Simulation summary

Formula & Space group & Case & Theory & Result \\
\hline
Ti$_3$Te & - & (111)-cut slab, thickness ≈ 7 Å, Sn substituted for the outermost Ti & GGA-PBEsol & mean distance to the closest neighbouring atom 2.804 Å; vertical distance between the top and bottom atoms 5.949 Å; nearest-neighbor distance between a substituted site and the rest of the film 3.008 Å \\
LaRhGe & I4$_1$md, no. 109 & (110) surface plane, 6.1 Å thick film & r2SCAN meta-GGA & mean distance to the closest neighbouring atom 2.524 Å; film thickness measured between the outermost atomic centers 3.477 Å; smallest interatomic separation 2.434 Å \\
InAl$_3$P$_3$As & Cm, no. 8 & (010) surface plane, 4.0 Å thick film & HSE06 hybrid DFT & mean distance to the closest neighbouring atom 2.332 Å; film thickness measured between the outermost atomic centers 2.462 Å; smallest interatomic separation 2.284 Å \\
TaIr$_5$ & Cmmm, no. 65 & (010) surface plane, 17.4 Å thick film & r2SCAN meta-GGA & mean distance to the closest neighbouring atom 2.683 Å; film thickness measured between the outermost atomic centers 15.31 Å; smallest interatomic separation 2.633 Å \\
BaGaSbF & P4/nmm & (100) surface, 9.6 Å film & r2SCAN meta-GGA & mean distance to the closest neighbouring atom 2.637 Å; film thickness measured between the outermost atomic centers 7.498 Å; smallest interatomic separation 2.547 Å \\
La$_4$Zn$_2$In & R$\bar{3}$m, no. 166 & (10$\bar{1}$1) surface plane, 8.9 Å thick film & r2SCAN meta-GGA & mean distance to the closest neighbouring atom 3.050 Å; film thickness measured between the outermost atomic centers 7.564 Å; smallest interatomic separation 2.957 Å \\
Ta4Mo3 & C2/m & (100) surface, 10.1 Å film & r2SCAN meta-GGA & mean distance to the closest neighbouring atom 2.703 Å; film thickness measured between the outermost atomic centers 8.999 Å; smallest interatomic separation 2.634 Å \\
AlB$_2$ & P6/mmm, no. 191 & (10$\bar{1}$1) surface plane, 10.2 Å thick film & r2SCAN meta-GGA & mean distance to the closest neighbouring atom 1.894 Å; film thickness measured between the outermost atomic centers 8.437 Å; smallest interatomic separation 1.701 Å \\
Ni$_5$Cu & P$\bar{6}$m2, no. 187 & (11$\bar{2}$0) surface plane, 4.9 Å thick film & GGA-PBEsol & mean distance to the closest neighbouring atom 2.370 Å; film thickness measured between the outermost atomic centers 3.615 Å; smallest interatomic separation 2.363 Å \\
Au & C2/m, no. 12 & (100) surface plane, 8.9 Å thick film & GGA-PBEsol & mean distance to the closest neighbouring atom 2.804 Å; film thickness measured between the outermost atomic centers 7.146 Å; smallest interatomic separation 2.794 Å \\
Ti$_3$MoGa$_2$ & P4/mmm, no. 123 & (110) surface plane, 9.0 Å thick film & r2SCAN meta-GGA & mean distance to the closest neighbouring atom 2.680 Å; film thickness measured between the outermost atomic centers 7.184 Å; smallest interatomic separation 2.641 Å \\
Cu$_4$Al & P2$_1$/m, no. 11 & (001) surface plane, 12.7 Å thick film & r2SCAN meta-GGA & mean distance to the closest neighbouring atom 2.497 Å; film thickness measured between the outermost atomic centers 11.36 Å; smallest interatomic separation 2.457 Å \\
Co$_5$CuGa$_4$ & P4/mmm, no. 123 & (110) surface plane, 8.0 Å thick film & r2SCAN meta-GGA & mean distance to the closest neighbouring atom 2.457 Å; film thickness measured between the outermost atomic centers 7.370 Å; smallest interatomic separation 2.401 Å \\
Rh$_3$Ga & Pm$\bar{3}$m, no. 221 & (111) surface plane, 8.8 Å thick film & r2SCAN meta-GGA & mean distance to the closest neighbouring atom 2.656 Å; film thickness measured between the outermost atomic centers 6.592 Å; smallest interatomic separation 2.648 Å \\
CdSnO$_3$ & P2$_1$/m, no. 11 & (010) surface plane, 8.1 Å thick film & HSE06 hybrid DFT & mean distance to the closest neighbouring atom 2.002 Å; film thickness measured between the outermost atomic centers 7.176 Å; smallest interatomic separation 1.919 Å \\
Cd$_5$S$_3$Se$_2$ & Cm, no. 8 & (010) surface plane, 8.4 Å thick film & r2SCAN meta-GGA & mean distance to the closest neighbouring atom 2.518 Å; film thickness measured between the outermost atomic centers 6.923 Å; smallest interatomic separation 2.471 Å \\